bare Ru(0001) vs. a-SiO2 (4.1 OH/nm²), initial uptake of RuO4 after the inhibitor 3-hexyne (100 Pa; a full layer wherever it stays), precursor gas at 10 Pa
functional: transition-state theory on rev-vdW-DF2//r2SCAN+rVV10 (no better than guessing on published processes)
remark: this method missed its lab check on sticking probabilities; first steps on ideal surfaces, not a film's selectivity; one patch of a glass that a learned potential made; the limits are for a further step that takes 1 s or no time; the slab has a lower form; this approach missed its lab check on selectivity; uptake on Ru(0001) is rough
lower bound on log10(r_uptake on Ru(0001) / r_uptake on SiO2) at 150 °C: 12.2
lower bound on log10(r_uptake on Ru(0001) / r_uptake on SiO2) at 250 °C: 10.6
lower bound on log10(r_uptake on Ru(0001) / r_uptake on SiO2) at 350 °C: 9.4
upper limit of log10 of the uptake rate on Ru(0001) over that on SiO2 at 150 °C: 24.7
upper limit of log10 of the uptake rate on Ru(0001) over that on SiO2 at 250 °C: 23.0
upper limit of log10 of the uptake rate on Ru(0001) over that on SiO2 at 350 °C: 21.7